Simulation summary

GGA-PBEsol predicts that Ba2H3Br (space group P-3m1) has a low-frequency dielectric constant of 11. GGA-PBEsol gives Cs3RbLi2P2 (space group Pm) (+3% axial strain along [100] at fixed cross-section) (remark: doubtful) a low-frequency dielectric constant of 16. r²SCAN gives MgPbCdO2ICl (space group Cm) a low-frequency dielectric constant of 14. GGA-PBEsol predicts that scheelite ScVO4 ((110) in-plane biaxial strain of +1%) has a low-frequency dielectric constant of 24. r²SCAN gives Sr5MgS6 (space group C2/m) a low-frequency dielectric constant of 17. PBEsol+D3(BJ)-ATM gives chalcopyrite MgSiAs2 (space group I-42d) (remark: doubtful) a low-frequency dielectric constant of 12. GGA-PBEsol gives KYS2 (space group P-3m1) a low-frequency dielectric constant of 12. GGA-PBEsol gives Lu4InGaN6 (space group P2/m) (remark: doubtful) a low-frequency dielectric constant of 64.